{"compound": "Y2PtN2", "space_group": "I4/mmm, no. 139", "system": "neutral Pt self-interstitial, 25-site supercell, all Δμ = 0 relative to the elemental phases", "method": "r2SCAN+SOC", "remark": "doubtful: it includes the strain energy of another functional's geometry", "defect formation energy [eV]": 4.68}
{"compound": "LiSr2RuO6", "space_group": "Fm-3m, no. 225", "system": "neutral Sr vacancy, 40-site supercell, all Δμ = 0 relative to the elemental phases", "method": "DFT-LDA", "remark": "doubtful: it includes the strain energy of another functional's geometry", "defect formation energy [eV]": 9.05}
{"compound": "ordered MgPbSe1.5Te0.5", "space_group": "P1, no. 1", "system": "neutral Mg vacancy (next to 5 Se and 1 Te), 32-site supercell, all Δμ = 0 relative to the elemental phases", "method": "HSE06 hybrid DFT", "remark": "doubtful: it includes the strain energy of another functional's geometry", "defect formation energy [eV]": 3.52}
{"compound": "In5GaAs2Sb4", "space_group": "P1", "system": "neutral As-on-Sb antisite (site 4 of 4), 36-atom cell, from the pure elements", "method": "DFT (PBEsol)", "defect formation energy [eV]": -0.18}